Computed values

SeOI2 (space group P21/c), at 1 GPa | r2SCAN-L | harmonic average of the effective mass of holes over crystal directions 1.251 m₀
BaKP (space group F-43m), +1.2% biaxial strain parallel to (110) | DFT (r2SCAN) (remark: doubtful) | harmonic average of the effective mass of holes over crystal directions 1.402 m₀
C3H6MoN2O6 (space group P21/m), at 3 GPa | AK13 (remark: doubtful) | harmonic average of the effective mass of holes over crystal directions 6.553 m₀
C5H10N10O2 (space group P-1), at 0.5 GPa | DFT-LDA (remark: doubtful) | harmonic average of the effective mass of holes over crystal directions 4.796 m₀
delafossite CuGaO2 (space group R-3m), +0.75% uniaxial strain along [11-20] | DFT (PBEsol) (remark: doubtful) | harmonic average of the effective mass of holes over crystal directions 1.442 m₀
Zr3Pt2NiSi3 (space group P3m1), on the lattice of Ti3Pt2NiSi3 | DFT (r2SCAN) | harmonic average of the effective mass of holes over crystal directions 1.317 m₀ | GH 92.57 GPa | Hill-averaged Young's modulus 248.9 GPa | elastic stiffness coefficient c11 386.9 GPa | elastic stiffness coefficient c12 208.2 GPa
ZrAl4GeS10 (space group Amm2), +1% equibiaxial strain in (100), other strain components zero | TASK | harmonic average of the effective mass of holes over crystal directions 0.570 m₀
wurtzite AlN (space group P63mc) | HLE17 | harmonic average of the effective mass of holes over crystal directions 0.750 m₀
C6Al2Cl10N2S4 (space group P-1), at 1.5 GPa | DFT-LDA | harmonic average of the effective mass of holes over crystal directions 2.538 m₀
AgH4WNO4 (space group I-4) | rev-vdW-DF2 (remark: doubtful) | harmonic average of the effective mass of holes over crystal directions 5.489 m₀
AlGaZnS4 (space group I-4), +2.4% biaxial strain parallel to (001) | r2SCAN+rVV10 | harmonic average of the effective mass of holes over crystal directions 0.605 m₀
C9H7N5 (space group P-1), at 1.5 GPa | rVV10 (remark: doubtful) | harmonic average of the effective mass of holes over crystal directions 3.296 m₀
MnCdTe2 (space group Cm), -1% biaxial strain parallel to (001) | DFT (r2SCAN) | harmonic average of the effective mass of holes over crystal directions 0.348 m₀ | maximum spin magnetic moment on a single atom 4.371 μB | ΔE vs. the undeformed cell 1.470 meV atom⁻¹ | mean in-plane stress (negative in compression) -0.735 GPa
Ga6Ba4O12S (space group I-43m) | DFT-LDA (remark: doubtful) | harmonic average of the effective mass of holes over crystal directions 8.388 m₀
Li4BaAs2 (space group R-3m) | DFT-LDA | harmonic average of the effective mass of holes over crystal directions 0.349 m₀
Sn3Sr8GeP8 (space group P1) | DFT (r2SCAN) (remark: doubtful) | harmonic average of the effective mass of holes over crystal directions 1.054 m₀
MgCdHgTe3 (space group C2221) | r2SCAN+D4 | harmonic average of the effective mass of holes over crystal directions 0.246 m₀
C38H22 (space group P21/c), at 1 GPa | DFT-LDA | harmonic average of the effective mass of holes over crystal directions 2.580 m₀
SnHf2GeO8 (space group Cmmm) | DFT-LDA | harmonic average of the effective mass of holes over crystal directions 1.715 m₀
Y4C3 (space group I-43d), at 3 GPa | DFT (r2SCAN) | harmonic average of the effective mass of holes over crystal directions 0.191 m₀
C12H9NOS2 (space group P21/c), at 2 GPa | r2SCAN+D3(BJ) | harmonic average of the effective mass of holes over crystal directions 1.466 m₀
ZnHgMgS3 (space group P3m1) | DFT (PBEsol) | harmonic average of the effective mass of holes over crystal directions 0.346 m₀ | GH 20.04 GPa | Hill-averaged Young's modulus 54.42 GPa | elastic stiffness coefficient c11 95.36 GPa | elastic stiffness coefficient c12 50.18 GPa
HgN6 (space group P21/c), +1.5% equibiaxial strain in (100), other strain components zero | rev-vdW-DF2 | harmonic average of the effective mass of holes over crystal directions 2.572 m₀ | ΔE vs. the undeformed cell 0.160 meV atom⁻¹ | mean in-plane stress (negative in compression) 0.326 GPa
Ba2SiO4 (space group P21/m), -3.6% biaxial strain in the (100) plane, other dimensions held | DFT (r2SCAN) (remark: doubtful) | harmonic average of the effective mass of holes over crystal directions 5.698 m₀